First-principles data

[r²SCAN+U] Sn2VF6 (C2/c, no. 15): average Bader volume per Sn atom = 20.9 Å3, average Bader volume per V atom = 10.9 Å3, average Bader volume per F atom = 14.4 Å3
[r²SCAN] SrZrTeO6 (P-31c): average Bader volume per Sr atom = 17.9 Å3, average Bader volume per Zr atom = 10.3 Å3, average Bader volume per Te atom = 8.5 Å3, average Bader volume per O atom = 16.1 Å3
[r²SCAN] SrPt12B6 (R-3m, no. 166): average Bader volume per Sr atom = 19.7 Å3, average Bader volume per Pt atom = 18.4 Å3, average Bader volume per B atom = 6.8 Å3
[r²SCAN+rVV10] In2SnAs3 (Imm2, no. 44): average Bader volume per In atom = 24.3 Å3, average Bader volume per Sn atom = 26.2 Å3, average Bader volume per As atom = 32.0 Å3
[r²SCAN] high cristobalite (silica): average Bader volume per Si atom = 2.6 Å3, average Bader volume per O atom = 18.7 Å3
[r²SCAN] Sc7Mg2 (P-31m, no. 162): average Bader volume per Sc atom = 22.3 Å3, average Bader volume per Mg atom = 27.9 Å3
[r²SCAN] Sc8MgZr2 (C2/m, no. 12): average Bader volume per Sc atom = 19.3 Å3, average Bader volume per Mg atom = 30.6 Å3, average Bader volume per Zr atom = 42.4 Å3
[r²SCAN] SrAg10Zn2 (Fmmm, no. 69): average Bader volume per Sr atom = 19.0 Å3, average Bader volume per Ag atom = 19.4 Å3, average Bader volume per Zn atom = 14.5 Å3
[r²SCAN] La4In3Sn (Pmm2, no. 25): average Bader volume per La atom = 27.9 Å3, average Bader volume per In atom = 37.6 Å3, average Bader volume per Sn atom = 39.6 Å3
[r²SCAN] Sr2AgSn5 (I4mm, no. 107): average Bader volume per Sr atom = 20.7 Å3, average Bader volume per Ag atom = 29.6 Å3, average Bader volume per Sn atom = 33.5 Å3
[r²SCAN+rVV10] ruthenium monosulfide (P4/nmm, no. 129): average Bader volume per Ru atom = 16.1 Å3, average Bader volume per S atom = 19.7 Å3
[r²SCAN+rVV10] Cs3Tb3PuS8 (R-3m, no. 166): average Bader volume per Cs atom = 36.4 Å3, average Bader volume per Tb atom = 16.3 Å3, average Bader volume per Pu atom = 18.8 Å3, average Bader volume per S atom = 32.8 Å3
[r²SCAN+rVV10] magnesium telluride (P4/m, no. 83): average Bader volume per Mg atom = 7.6 Å3, average Bader volume per Te atom = 61.1 Å3
[r²SCAN] Am5CmN6 (C2/m, no. 12): average Bader volume per Am atom = 18.0 Å3, average QTAIM atomic volume of Cm = 17.7 Å3, average Bader volume per N atom = 13.4 Å3
[r²SCAN] MgAgAu (Imm2, no. 44): average Bader volume per Mg atom = 5.8 Å3, average Bader volume per Ag atom = 21.3 Å3, average Bader volume per Au atom = 25.6 Å3
[r²SCAN] Sc3Ni8Zn (R3m, no. 160): average Bader volume per Sc atom = 10.4 Å3, average Bader volume per Ni atom = 13.8 Å3, average Bader volume per Zn atom = 13.9 Å3
[r²SCAN] Tl2IrF6 (P-3m1, no. 164): average Bader volume per Tl atom = 26.6 Å3, average Bader volume per Ir atom = 12.0 Å3, average Bader volume per F atom = 13.7 Å3
[r²SCAN] MgNiIn3 (P21/m): average Bader volume per Mg atom = 8.6 Å3, average Bader volume per Ni atom = 18.6 Å3, average Bader volume per In atom = 25.7 Å3
[r²SCAN] ScPtIn (P-62m, no. 189): average Bader volume per Sc atom = 11.3 Å3, average Bader volume per Pt atom = 26.8 Å3, average Bader volume per In atom = 20.1 Å3
[r²SCAN] SmCu4Ag (F-43m, no. 216): average Bader volume per Sm atom = 16.8 Å3, average Bader volume per Cu atom = 13.8 Å3, average Bader volume per Ag atom = 19.0 Å3
[r²SCAN] Y2NiSi (Amm2): average Bader volume per Y atom = 17.0 Å3, average Bader volume per Ni atom = 24.5 Å3, average Bader volume per Si atom = 27.1 Å3
[r²SCAN] PtCu2Au5 (Pbam): average Bader volume per Pt atom = 17.4 Å3, average Bader volume per Cu atom = 11.2 Å3, average Bader volume per Au atom = 17.4 Å3
[r²SCAN] potassium tetrafluorozincate (I4/mmm, no. 139): average Bader volume per K atom = 19.0 Å3, average Bader volume per Zn atom = 8.2 Å3, average Bader volume per F atom = 15.0 Å3
[r²SCAN+rVV10] Cd3In2Se3S3 (R3): average Bader volume per Cd atom = 21.2 Å3, average Bader volume per In atom = 19.8 Å3, average Bader volume per Se atom = 33.8 Å3, average Bader volume per S atom = 33.5 Å3